DFT results

| Formula | Case | Theory | Remark | Result |
|---|---|---|---|---|
| amorphous SiO2 with 4.1 OH per nm² | reaction O-H* + RuCp2 → O-Ru(C5H5)* + CpH (RuCp2 = bis(cyclopentadienyl)ruthenium) at a full inhibitor layer of trimethoxy(propyl)silane (bound by Si(nPr)(OMe)3 + H* → SiC5H13O2* + CH4O; 2.8 per nm²), 1.45 nm² cell, gas at 10 Pa | transition-state theory on optB88-vdW//r2SCAN+rVV10 | not checked against measurements; from a constrained structure, not a true saddle; one patch of a glass that a learned potential made; the final products' energy is unknown; the slab has a lower form; with estimated vibrations | log10 of the net rate per site in s⁻¹ at 150 °C, ignoring competing reactions -58.7; log10 of the net rate per site in s⁻¹ at 250 °C, ignoring competing reactions -47.6; log10 of the net rate per site in s⁻¹ at 350 °C, ignoring competing reactions -40.1 |
| amorphous InGaZnO4 of low density (5.53 g/cm³) | O atom (bonded to 1 In and 3 Zn; 3.54 Å from the defect) at an O vacancy (charge +2; the missing O was bonded to 1 Ga and 2 Zn; nearest metals Zn at 2.2 Å, Ga at 2.3 Å, Zn at 2.5 Å, Zn at 3.1 Å and Ga at 3.7 Å) | DFT-r2SCAN | not checked against measurements; a learned potential made the glass; without the cell's charged background, about 0.2 eV higher per unit of positive charge; with the core hole its sign may differ | ΔEB(O 1s, initial state) with respect to the pristine-film O average 0.34 eV; change in the atom's initial-state O 1s binding energy on introducing the defect 0.21 eV |